t-ZrO2, (100) slab, 9.0-Å-thick slab
functional: LDA
electron affinity: 2.73 eV
expt.: ZrO2 (phase not stated): electron affinity 2.5 eV

Sn2GeSi [C2/m], (110) surface, 18.3 Å film, hydrogen-capped
functional: RPBE+D3
electron affinity: 4.11 eV

GeBi2Te4 [R-3m, #166], two-dimensional (2D) nanosheet, 2L
functional: r²SCAN
electron affinity: 4.14 eV

Ga2AlAsSb2 [Imm2, #44], (100) slab, 8.6-Å-thick slab
functional: GGA-PBEsol
electron affinity: 4.25 eV

Y2ScAlN4 [R3m, #160], (11-20) slab, 6.5-Å-thick slab
functional: LDA
electron affinity: 2.04 eV

Ga2AlAs3 [P3m1, #156], (11-20) slab, 8.0-Å-thick slab
functional: r²SCAN
electron affinity: 4.00 eV

α-cristobalite-like CO2 [P41212, #92], (100) slab, 8.0-Å-thick slab
functional: GGA-PBE
electron affinity: 3.37 eV

KMgBi [P4/nmm, #129], (100) slab, 12.2-Å-thick slab
functional: r²SCAN
electron affinity: 2.85 eV

TaVO5 [Pmn21, #31], (100) slab, 9.4-Å-thick slab
functional: r²SCAN
electron affinity: 4.90 eV

K2Au2GeSe4 [Fddd, #70], (001) slab, 11.8-Å-thick slab
functional: HSE06@PBE
electron affinity: 3.21 eV

In6P3Sb2As [Cm, #8], (010) slab, 6.5-Å-thick slab
functional: GGA-PBEsol
electron affinity: 4.57 eV

In2GaAl2As5 [R3m, #160], (11-20) slab, 4.2-Å-thick slab
functional: GGA-PBE
electron affinity: 3.63 eV

CsCl-type CsBr [Pm-3m], (110) surface, 12.0 Å film
functional: GGA-PBEsol
electron affinity: 1.28 eV

Zn3STe2 [I-4m2, #119], (100) slab, 4.2-Å-thick slab
functional: LDA
electron affinity: 3.49 eV

Ga5As4Sb [Cm, #8], (010) slab, 4.1-Å-thick slab
functional: GGA-PBEsol
electron affinity: 3.76 eV

rhombohedral CsGeCl3 [R3m], (11-20) surface, 3.9 Å film
functional: GGA-PBE
electron affinity: 2.35 eV

ZnSnN2 [R3m], (11-20) surface, 3.4 Å film
functional: GGA-PBE
electron affinity: 4.52 eV

rhombohedral Bi2Te3 [R-3m, #166], two-dimensional (2D) nanosheet, 2L
functional: r2SCAN+D3(BJ)
electron affinity: 4.38 eV
expt.: Bi2Te3 (R-3m): electron affinity 5.2 eV

perovskite NaSbO3 [Pnma, #62], (100) slab, 11.0-Å-thick slab
functional: LDA
electron affinity: 5.40 eV

R8 Si [R-3, #148], (10-10) slab, film thickness: 8.9 Å, termination: H
functional: GGA-PBE
electron affinity: 3.91 eV

Pb5Se3Te2 [C2/m, #12], (100) slab, 12.9-Å-thick slab
functional: HSE
electron affinity: 3.93 eV

HfSiC2, (11-20) film, about 10 Å thick (on the ordered crystal's own axes)
functional: r²SCAN
electron affinity: 2.77 eV

Li3AuS2 [Ibam], (010) surface, 11.2 Å film
functional: HSE06@PBE
electron affinity: 1.82 eV

InAl2Sb3 [Imm2], (010) surface, 20.2 Å film
functional: HSE06@PBE
electron affinity: 3.83 eV